{"formula": "HfTe", "sg": "P-6m2", "xc": "DFT-r2SCAN", "G [GPa]": 61, "elastic modulus [GPa]": 153}
{"formula": "tetragonal Ac3Si6N11", "sg": "P-42_1m, no. 113", "xc": "DFT-r2SCAN", "G [GPa]": 99, "elastic modulus [GPa]": 250}
{"formula": "orthorhombic Nb11FeSi24", "sg": "C222, no. 21", "xc": "DFT-r2SCAN", "G [GPa]": 144, "elastic modulus [GPa]": 339}
{"formula": "tetragonal Ti5MoN6", "sg": "P4/mmm, no. 123", "xc": "DFT-r2SCAN", "G [GPa]": 167, "elastic modulus [GPa]": 421}
{"formula": "LiAsTeO6", "sg": "P-31c", "xc": "r2SCAN+rVV10", "G [GPa]": 47, "elastic modulus [GPa]": 119}
{"formula": "orthorhombic TiGeO4", "sg": "Cmmm, no. 65", "xc": "r2SCAN+rVV10", "G [GPa]": 133, "elastic modulus [GPa]": 339}
{"formula": "rhombohedral MgScSi2Te6", "sg": "R3, no. 146", "xc": "r2SCAN+rVV10", "G [GPa]": 11, "elastic modulus [GPa]": 30}
{"formula": "tetragonal K2HgGeS4", "sg": "I-42m, no. 121", "xc": "DFT-r2SCAN", "G [GPa]": 14, "elastic modulus [GPa]": 35}
{"formula": "orthorhombic VNiPt", "sg": "Ama2, no. 40", "xc": "DFT-r2SCAN", "G [GPa]": 79, "elastic modulus [GPa]": 214}
{"formula": "monoclinic Sr2(AsO4)Cl", "sg": "P2_1/c, no. 14", "xc": "DFT-r2SCAN", "G [GPa]": 14, "elastic modulus [GPa]": 37}
{"formula": "tetragonal NaLi2Sc5Co4", "sg": "P4/mmm, no. 123", "xc": "DFT-r2SCAN", "G [GPa]": 27, "elastic modulus [GPa]": 67}
{"formula": "LaO", "sg": "P-3m1", "xc": "r2SCAN+rVV10", "G [GPa]": 27, "elastic modulus [GPa]": 70}
{"formula": "monoclinic Pt3B", "sg": "Cm, no. 8", "xc": "DFT-r2SCAN", "G [GPa]": 50, "elastic modulus [GPa]": 140}
{"formula": "TiTaMo", "sg": "P3m1", "xc": "DFT-r2SCAN", "G [GPa]": 63, "elastic modulus [GPa]": 169}
{"formula": "CrB-type ScSi", "xc": "DFT-r2SCAN", "G [GPa]": 76, "elastic modulus [GPa]": 185}
{"formula": "rhombohedral CsSc16Hf6Te36", "sg": "R3, no. 146", "xc": "r2SCAN+rVV10", "G [GPa]": 25, "elastic modulus [GPa]": 62}
{"formula": "pyrochlore Y2Ti2O7", "xc": "r2SCAN+U", "G [GPa]": 111, "elastic modulus [GPa]": 282}
{"formula": "hexagonal CuAuGa2O4", "sg": "P-6m2, no. 187", "xc": "DFT-r2SCAN", "G [GPa]": 63, "elastic modulus [GPa]": 169}
{"formula": "Mg3WN4", "sg": "I-43m", "xc": "DFT-r2SCAN", "G [GPa]": 127, "elastic modulus [GPa]": 309}
{"formula": "Ho3Er3Ta4B20", "sg": "P6/mmm", "xc": "DFT (LDA)", "G [GPa]": 228, "elastic modulus [GPa]": 520}
{"formula": "rhombohedral Li12Ge2S5", "sg": "R-3m, no. 166", "xc": "DFT-r2SCAN", "G [GPa]": 33, "elastic modulus [GPa]": 80}
{"formula": "cubic ScTa3C3", "sg": "I4_132, no. 214", "xc": "DFT-PBEsol", "G [GPa]": 148, "elastic modulus [GPa]": 367}
{"formula": "La2MnNbO6", "sg": "P21/c", "xc": "DFT-r2SCAN", "G [GPa]": 56, "elastic modulus [GPa]": 151}
{"formula": "hexagonal AcGe2", "sg": "P6/mmm, no. 191", "xc": "DFT-r2SCAN", "G [GPa]": 14, "elastic modulus [GPa]": 39}